{"compound": "CH₂C(O)CHCC(CC)CC* on Ru(101̄1)", "method": "rev-vdW-DF2", "remark": "this method missed its lab check", "formation energy (against CH4(g), H2O(g) and H2(g)) [eV]": 9.70}